monoclinic ZrO2 in P21/c, Ge on Zr's site next to Ta on Zr's site, charge -1, atom: Ge with 3 O at 1.93 to 2.03 Å, part of the defect | PBEsol ΔSCF on r2SCAN geometries (remark: such values missed their lab check) | ΔEB(Ge 2p) relative to Ge_Zr (q = 0): -1.83 eV
one V adatom on free-standing monolayer 1H-MoS2 with three vacant S columns around one ring, at the transition state for passing through | r2SCAN+rVV10 | out-of-plane distance from the centre plane of the sheet: 0.51 Å | V Bader charge: 0.72 e | Hirshfeld spin moment of V: 1.12 μB | total spin moment M_tot: 1 μB | nearest-neighbor V–Mo distance: 2.22 Å | nearest-neighbor V–S distance: 2.45 Å
α-Al2O3 (0001) (hydroxylated, bridging OH: 15.3 nm⁻²), surface O atom (bonded to 2 Al, and to Si of the adsorbate; level with the adsorbate-free surface's top heavy atom; one of 3 alike) beside the adsorbed product of the step O-H* + (O)2SiHCl* → (O)3SiH* + HCl (earlier: SiHCl3 binds at O-H and loses Cl as HCl, then the grafted group loses Cl as HCl to another O-H), coverage 0.73 per nm² | r2SCAN ΔSCF on r2SCAN+rVV10 geometries (remark: its lab check passed, but had no case like this; the product may have lower forms) | O 1s BE (vs. E_vac of the adsorbate-free surface, one-point calibration to experiment): 534.96 eV | O 1s CLS relative to the substrate component: 0.72 eV | O 1s CLS in the initial-state approximation, relative to the substrate peak: 0.20 eV | ΔBE_final(O 1s) vs. substrate peak: 0.52 eV
gas-phase dissociation LaCp2(SH)⁻ → LaCp(SH)⁻ + Cp | ωB97M-V//ωB97X-D3(BJ) (remark: not checked against measurements) | ΔE_diss(0 K): 4.28 eV
gaseous Nb(O)Et3, name: triethyloxoniobium | B2GP-PLYP-D3(BJ)//ωB97X-D3(BJ) (remark: not checked against measurements) | vertical ionization energy: 9.15 eV | adiabatic IE with rearrangement upon ionization: 7.84 eV | vertical electron affinity (VEA): -0.14 eV | EA (adiabatic): 0.51 eV | anion VDE: 0.93 eV
Nb in Im-3m, P on Nb's site at the 1/2⟨111⟩ edge dislocation, Burgers vector 1/2⟨111⟩, line along ⟨112⟩, glide plane (110), one defect per 8.0 Å of line | PBEsol (remark: the same calculation in r2SCAN missed its lab check in other metals) | dislocation binding energy Eb (Eb > 0 means attraction): 1.13 eV
a-InGaZnO (In:Ga:Zn = 3:1:1), O atom (bonded to 3 In; 2.80 Å from the defect) at an O vacancy holding two H (charge 0; as two H on metals; the missing O was bonded to 1 In and 2 Ga; nearest metals Ga at 2.0 Å, Ga at 2.2 Å, In at 2.7 Å, In at 3.4 Å and In at 3.6 Å) | HSE06 on r2SCAN geometries (remark: such values missed their lab check; a learned potential made the glass) | electric quadrupole coupling constant C_Q of the O-17 nucleus: 4.67 MHz
one Re atom on a free-standing 1H-WS2 sheet with a WS3 vacancy complex cut from the top side, three S neighbours of the missing W being absent, where it lands from above, in a periodic sheet of 77 atoms | HSE06+rVV10 on r2SCAN+rVV10 geometries | ε_HOMO relative to E_vac on the atom's side: -5.87 eV | lowest unoccupied eigenvalue aligned to the electrostatic vacuum potential on the atom's side: -4.99 eV
Ru(EtCp)2 adsorbed on chlorinated rutile TiO2(110), with 2.6 terminal Cl and 2.6 bridging Cl per nm², coverage 0.87 per nm², intact | r2SCAN+rVV10 (remark: the gap nearly closes, so it's sensitive to the cell and method) | E_def,surf: 0.11 eV | adsorbate distortion energy: 0.08 eV | E_int between the deformed adsorbate and surface: -1.29 eV | change in nonlocal dispersion energy on adsorption: -0.74 eV
cleavage of the Si-C bond of Si(OH)3-CF3 by water in aqueous solution, with Si(OH)3-CF3 as a cluster model of a low-k film as made or after a plasma, 3 further explicit waters, in pure water, associative path | r2SCAN-D4/SMD//B3LYP-D4 (remark: this method missed its lab check; the change with temperature is unreliable) | base-10 logarithm of the per-bond Eyring rate (s⁻¹) in neat water at 80 °C: -1.7 | base-10 logarithm of the per-bond Eyring rate (s⁻¹) in neat water at 160 °C: -0.7
Ru-Al compound Ru2Al3 in #139, Sn diffusion via vacancies, on Al's site, paired with a vacancy of Al | r2SCAN | net Bader charge of the Sn atom in the transition state: -0.09 e | magnetic moment of Sn at the transition state: 0 μB | relaxation volume at the saddle point: 1.4 Å^3 | d_min(Sn-Ru) at the TS: 2.59 Å | d_min(Sn-Al) at the TS: 2.65 Å
a-SiO2/a-InGaZnO4 stack (model 2), added N atom (bonded to 1 Si at 1.68 Å, 1 Zn at 1.91 Å and 1 In at 2.03 Å; 0.6 Å into the amorphous InGaZnO4 from the interface) at an O vacancy with 2 N in place of 2 O beside it (charge 0; 1.3 Å into the amorphous InGaZnO4 from the interface) in a stack | HSE06 (remark: one small model of the interface; includes a wider rearrangement of the stack; atoms move off their sites) | IAO-derived net atomic charge q(N) in the ground state: -1.27 e